DFT results

r²SCAN predicts that the (210) surface of C15 YAl2 has a surface energy of 1.49 J/m².

r²SCAN predicts that the (0001) surface of Fe7Co2 (No. 164) has a surface energy of 2.83 J/m².

r²SCAN gives the (201) surface of CaPd2As (No. 62) a surface energy of 0.85 J/m².

r2SCAN+rVV10 predicts that the (123) surface of Cu2MgSnTe4 (No. 82) (remark: may be polar) has a surface energy of 0.53 J/m².

r2SCAN+rVV10 predicts that the (021) surface of Ba6Sb3O (No. 36) has a surface energy of 0.49 J/m².

r²SCAN predicts that the (101) surface of Sc5Ga2O2 (No. 74) has a surface energy of 1.17 J/m².

r²SCAN predicts that the (100) surface of SrCu2S2 (No. 141) (remark: may be polar) has a surface energy of 0.61 J/m².

r2SCAN+U predicts that the (041) surface of γ-FeO(OH) (No. 36) (remark: may be polar) has a surface energy of 0.77 J/m². Experiment gives FeO(OH) (lepidocrocite (γ), Cmcm) a mean surface energy of 0.62 J/m² (surface enthalpy, unhydrated surface).

r²SCAN predicts that the (0001) surface of Hf3Co8Cu (No. 160) has a surface energy of 2.30 J/m².

r²SCAN predicts that the (211) surface of Cr3Si-type Nb3Al has a surface energy of 2.12 J/m².

r²SCAN predicts that the (21-30) surface of ThNbSi3 (No. 194) has a surface energy of 1.72 J/m².

r²SCAN predicts that the (10-10) surface of Zn3Al2S6 (No. 146) has a surface energy of 0.65 J/m².